Simulation summary

compound  space group  theory  result
Ba2CuReO6  R3m  r²SCAN  density 7.51 g/cm³; cohesive energy 5.51 eV/atom
Ra2CuWO6  I4/mmm  r²SCAN  density 9.29 g/cm³; energy above competing phases 26 meV/atom; cohesive energy 5.60 eV/atom
Cs2Os2O9  Cm  r²SCAN  density 5.01 g/cm³; cohesive energy 4.64 eV/atom
NaFe3O5  P21  GGA-PBE  density 3.42 g/cm³; cohesive energy 4.88 eV/atom